At the PBEsol level, LiAgF4 (space group P21/c) (at 5 GPa) (remark: doubtful) shows a harmonic average of the effective mass of holes over crystal directions of 4.527 m0.